With vdW-DF3-opt2, we obtain for a Sc2HfIr3(110) slab in P4/mmm, #123 (d_slab = 8.8 Å) (remark: doubtful: it includes the strain energy of another functional's geometry) a specific surface energy of 2.09 J m-2.
With DFT-PBEsol, we obtain for a Nb4Ru5Co(010) slab in C2/m, #12 (d_slab = 8.4 Å) a specific surface energy of 2.74 J m-2.
Calculations on a W2B3(100) slab in Imm2, #44 (d_slab = 4.5 Å) with PET-OMAD-S (machine-learned potential) yield a specific surface energy of 3.55 J m-2.
Calculations on the (100) surface of YCuAs2 in I4/mmm (3.9 Å film) with DFT-PBEsol yield a specific surface energy of 1.15 J m-2.